Within r2SCAN+SOC, monoclinic AuCsClF$_{2}$(100) surface [C2/m, No. 12] (slab thickness = 9.4 Å) is found to have a VBM depth below vacuum of 5.80 eV.

A sheet of TiS2I2 [P-1] (2 layers) was studied in DFT-LDA, where its VBM depth below vacuum equals 6.02 eV.

Within DFT (PBEsol), the (11-20) surface of CdZn3Se2Te2 [P3m1] (10.5 Å film) is found to have a VBM depth below vacuum of 5.29 eV.

Within HSE06 hybrid DFT, a sheet of NiBi2F8 is found to have a VBM depth below vacuum of 9.18 eV.

monoclinic PdCsTe(010) surface [C2/m, No. 12] (slab thickness = 4.6 Å) was studied in r2SCAN meta-GGA, where its VBM depth below vacuum equals 3.38 eV.

Within DFT (PBEsol), rhombohedral ordered Cd$_{0.75}$Zn$_{0.25}$S$_{0.25}$Te$_{0.75}$(11$\bar{2}$0) surface [R3m, No. 160] (slab thickness = 4.4 Å) is found to have a VBM depth below vacuum of 5.52 eV.

Within WC, the (001) surface of BaSn2O3 [Imma] (15.4 Å film) is found to have a VBM depth below vacuum of 4.10 eV.

monoclinic CdNaSbS$_{3}$(110) surface [C2/c, No. 15] (slab thickness = 8.5 Å) was studied in LAK, where its VBM depth below vacuum equals 4.95 eV.

Within r2SCAN+rVV10, a sheet of FePb2C6N6 [P-3] (1 layer) is found to have a VBM depth below vacuum of 4.75 eV.

Within rSCAN, monoclinic AuSrSbTe$_{3}$(010) surface [P2$_{1}$/m, No. 11] (slab thickness = 11.0 Å) is found to have a VBM depth below vacuum of 4.80 eV.

An isolated sheet of monoclinic NiMg$_{2}$Br$_{6}$ [C2/m, No. 12] (2-layer slab) was studied in r2SCAN+rVV10, where its VBM depth below vacuum equals 7.01 eV.

Within HSE06 hybrid DFT, an isolated sheet of MoSSe (remark: doubtful) is found to have a VBM depth below vacuum of 6.48 eV.